r2SCAN shifted to the HSE06 gap run on TaSbO4 in Pna21 finished: refractive index at long wavelengths = 2.24, electronic permittivity = 5.01, refractive index at 589 nm = 2.32, birefringence at long wavelengths = 0.084, birefringence at 589 nm = 0.098, Abbe number = 22; vs observed: refractive index = 2.45 (stibiotantalite, at 589 nm, greatest principal value), size of the birefringence = 0.08 (stibiotantalite, single crystal, at 589 nm)
DFT-r2SCAN run on W11MoO36 in Pmmm finished: theoretical band gap = 0.84 eV
DFT-r2SCAN run on PbGaF5 in C2/c finished: electrons per atom (filled shells, Pb 6s) = 1.9, band centre from the valence band top (filled shells, Pb 6s) = -3.90 eV, electrons per atom (filled shells, Pb 6p) = 0.6, band centre from the valence band top (filled shells, Pb 6p) = -3.25 eV, electrons per atom (filled shells, Ga 4s) = 0.4, band centre from the valence band top (filled shells, Ga 4s) = -5.99 eV
DFT-r2SCAN run on Mg2PtCu in Fm-3m finished: shear modulus = 36.8 GPa, Young's modulus = 98.7 GPa, Poisson ratio = 0.34, density = 8.33 g/cm³, hydrostatic bulk modulus = 105 GPa, universal anisotropy index = 5.7